Crystal  Symmetry  Theory  Remark  Result
ordered SrMnSn0.75Ge0.25  I4mm  r²SCAN  not the ground state; doubtful  Debye temperature derived from elastic moduli 262.2 K
NaAg2AlF6  Fm-3m  PET-MAD-S 1.6 (machine-learned potential)  without LO-TO splitting  ω_max(Γ) 620 cm^-1
HfTeH2  R3m  GGA-PBEsol  -  Hill-averaged shear modulus GH 66.97 GPa; Young's modulus E in the Hill approximation 164.5 GPa; single-crystal elastic constant C11 216.8 GPa; single-crystal elastic constant C12 52.73 GPa; single-crystal elastic constant C13 35.75 GPa; single-crystal elastic constant C33 224.9 GPa
ordered EuSe0.5Te0.5  Pmmn  GGA-PBEsol  doubtful  volume per atom 29.6 Å^3/atom